First-principles data

According to PBEsol, Nd2InGa (P4/mmm, no. 123) has a net magnetic moment μ of 1.8 μB/atom.
According to r2SCAN, hafnium sesquioxide (C2/m, no. 12) ([010] axis strained uniaxially by +1.5%) has an a-axis length of 5.323 Å, a b of 9.307 Å, a lattice parameter c of 5.422 Å, a calculated density of 10.41 g/cm3, an average nearest-neighbour interatomic distance of 2.133 Å and a smallest first-neighbour distance of hafnium of 2.101 Å.
According to PBEsol, Zr2SSeTe2 (Pmm2, no. 25) has a formation energy per atom of -1.0 eV atom⁻¹.
According to PBEsol, MgRuIn (Amm2, no. 38) (biaxial ε∥ = -3.6%, (001) plane) has a computed energy gap of 0.0 eV.